DFT results

Calculations on the neutral point defect V(Ni) in orthorhombic Ga5Ni6Mg in Cmmm (Wyckoff position 4l (0, 0.5, 0.27), in the Ni-rich limit) with r2SCAN meta-GGA yield an E_f of 0.2 eV.